Simulation summary

Formula	Space group	Case	Theory	Bulk resistivity at room temperature [μΩ·cm]	measured
Ti₅W₄	No. 164	-	PBEsol	71.1	-
BaSrGa2Al2	P4mm	-	r2SCAN	37.0	-
CoPtSi₄	No. 123	at 6 GPa	PBEsol	13.3	-
HfTiMoZn	No. 216	-	PBEsol	44.5	-
Y₆O	No. 162	-	PBEsol	70.1	-
HfMoNi6	P-6m2	-	PBEsol	28.5	-
Au2Cu3	R-3m	-	r2SCAN	6.5	-
Ba₂GaSi	No. 38	-	PBEsol	168.3	-
LaAgNiZn	R3m	-	PBEsol	24.2	-
Ru₅Ag₃	No. 38	keeping the Ru₅Rh₃ lattice	PBEsol	51.1	-
Ti₂CuAs₄	No. 115	-	PBEsol	36.4	-
AgCu₂Sn	No. 119	keeping the AgCu₂Al lattice	PBEsol	4.0	-
CaYPd4Ga2	P-6m2	-	PBEsol	15.1	-
NiCo₂SiGe	No. 187	at 3 GPa	r2SCAN	16.6	-
ThCr2Si2-type BaRh₂As₂	-	-	r2SCAN	38.9	-
TiCu5	F-43m	-	r2SCAN	69.6	-
HfZrCSe	No. 187	-	PBEsol	13.6	-
NbCu₂Al	No. 194	-	PBEsol	28.5	-
BaPd₂Cu₃	No. 191	keeping the BaNi₂Cu₃ lattice	r2SCAN	10.2	-
alpha-ditungsten carbide	No. 164	-	PBEsol	14.2	W2C (hexagonal): resistivity = 81 μΩ cm
W₄MoC₅	No. 187	-	r2SCAN	12.3	-
AuAgSn	No. 129	-	PBEsol	10.4	-
YZrSnC	No. 187	keeping the ScZrSnC lattice	PBEsol	16.5	-
RhSn2	I4/mcm	-	r2SCAN	18.6	-